First-principles data

r2SCAN run on CaCeNb2O8 (space group I-4) finished: CB1–CB2 separation = 0.00 eV, mh = 2.4 m₀, valence band DOS mass = 5.6 m₀, effective density of states at the valence band edge at room temperature = 3.3e+20 cm⁻³, energy separation ΔE to the next valence band = 0.00 eV
r2SCAN run on ZnTiF6 (space group Fm-3m) finished: CB1–CB2 separation = 0.00 eV, mh = 1.5 m₀, valence band DOS mass = 13 m₀, effective density of states at the valence band edge at room temperature = 1.2e+21 cm⁻³, energy separation ΔE to the next valence band = 0.00 eV